{"compound": "Al in place of one Si atom 2.1 Å below the Sc-terminated ScSi(010) surface", "system": "axes c < a < b", "method": "BEEF-vdW on rescaled rev-vdW-DF2 geometries", "remark": "the same calculation in rev-vdW-DF2 missed its lab check on pure metals; run without spin, though it may be magnetic", "substitution energy (Al taken from solid Al, Si returned to solid Si) [eV]": 0.76}
{"compound": "AlF₃ (amorphous)", "system": "reaction AlBr2* + F* + SiBr4(g) → AlBr3* + SiFBr3(g) at a top Al atom (originally bonded to 5 F), cell area 1.39 nm²", "method": "r2SCAN+rVV10", "remark": "not checked against measurements; a state may be metastable; one site of one small amorphous model", "reaction energy of the ligand's uptake [eV]": 0.63}
{"compound": "o-Ni₄B₃", "method": "rev-vdW-DF2", "remark": "not checked against measurements", "harmonic enthalpy of formation at 298 K [eV/atom]": -0.291}
{"compound": "amorphous In-Ga-Zn oxide (In:Ga:Zn = 1:3:6)", "system": "O atom (bonded to 4 Zn at 1.97 to 2.04 Å), defect-free, quenched sample 1", "method": "LAK on r2SCAN geometries", "remark": "such values missed their lab check; a learned potential made the glass", "quadrupole coupling C_Q of ¹⁷O [MHz]": 3.51}
{"compound": "H₃PO₄-assisted hydrolysis of the Si–O bond in the silicon oxynitride cluster model Si(NH₂)(OH)₂-OSiH₃ in aqueous solution", "system": "explicit solvation by 3 further H2O, 1 mol dm⁻³ etchant, by an associative mechanism", "method": "LC-ωPBE-D3(BJ)/SMD//B3LYP-D4", "remark": "this method missed its lab check; probably overstates the barrier, as another protonated group would leave first", "Gibbs energy barrier at 25 °C (largest rise from the reactants or any minimum reached first, even off the path) [kJ/mol]": 60.4, "log10 of the Eyring rate per bond in s⁻¹ (25 °C, 1 mol/L of etchant)": 2.2}
{"compound": "amorphous In-Ga-Zn-O (In:Ga:Zn = 2:1:1)", "system": "O atom (bonded to 2 In, 1 Ga and 1 Zn; 2.95 Å from the defect) at interstitial H (charge -1; as H on metal; nearest metals In at 1.8 Å, In at 1.9 Å, Ga at 2.8 Å, In at 3.4 Å and Ga at 3.5 Å)", "method": "DFT (r2SCAN)", "remark": "such values missed their lab check; a learned potential made the glass; usually not the lowest form at this charge", "quadrupole coupling C_Q of ¹⁷O [MHz]": -2.03, "field-gradient asymmetry η": 0.57}
{"compound": "gas-phase dissociative ionization e⁻ + Mg(NEt2)(OH) → Mg(NEt2) + OH⁺ + 2 e⁻", "method": "PBE0-D3(BJ)//ωB97X-D3(BJ)", "remark": "not checked against measurements", "thermochemical threshold energy at 0 K [eV]": 17.43}
{"compound": "low-density amorphous InGaZnO₄ (5.53 g/cm³)", "system": "Zn atom (bonded to 4 O; 2.81 Å from the defect) at interstitial H (charge +1; as a hydroxyl; nearest metals Zn at 2.3 Å, Ga at 2.5 Å, In at 2.6 Å, Zn at 2.8 Å and In at 2.9 Å)", "method": "LAK on r2SCAN geometries", "remark": "such values missed their lab check; a learned potential made the glass", "quadrupole coupling C_Q of ⁶⁷Zn [MHz]": -11.7}
{"compound": "amorphous SiO₂ with 4.1 OH/nm²", "system": "reaction C6H15OSi* + H* → C6H16OSi at a full inhibitor layer of butyl(dimethylamino)dimethylsilane (bound by SiMe2(nBu)(NMe2) + H* → SiC6H15* + C2H7N; 2.1 per nm²), supercell area of 1.45 nm²", "method": "transition-state theory on r2SCAN+rVV10", "remark": "this method missed its lab check on layers' densities and losses; one patch of a glass that a learned potential made; the slab has a lower form; with estimated vibrations", "Arrhenius activation energy of desorption of the gaseous product (250 °C) [eV]": 0.84, "log10 of the prefactor of desorption of the gaseous product in s⁻¹ (250 °C)": 17.9, "log10 of the rate constant of desorption of the gaseous product in s⁻¹ (250 °C)": 9.9}
{"compound": "Li and Nb co-doped wurtzite GaN (8.33% and 8.33% of cation sites, respectively)", "system": "zero stress, single Ga₄₀Li₄Nb₄N₄₈ SQS, monodomain state", "method": "DFT (r2SCAN)", "remark": "not checked against measurements", "elastic constant C11 [GPa]": 303, "elastic constant C12 [GPa]": 124, "elastic constant C13 [GPa]": 89, "elastic constant C33 [GPa]": 287, "elastic constant C44 [GPa]": 82}
{"compound": "GaP", "space_group": "F-43m", "system": "Sn on Ga's site at the coherent twin boundary on (111), a rotation twin, charge +1", "method": "HSE06 on r2SCAN geometries (VASP)", "remark": "not checked against measurements; uncertain by about 0.005 eV from the potential step across the fault", "segregation energy (on the site nearest the fault plane, negative if bound, from the side of the polar fault on which the guest's energy is lower) [eV]": -0.019}
{"compound": "the reaction Si2H6* → 2 SiH3* on Si-terminated CoSi2(111) precovered with 1.8 PF3 per nm²", "system": "1.12 nm² cell", "method": "harmonic transition-state theory on RPBE//rev-vdW-DF2", "log10 of the backward rate constant in s⁻¹ (300 °C, per site at unit coverages)": -7.2, "log10 of the reaction probability per collision from the gas (300 °C, if the layer doesn't block it)": -16.3}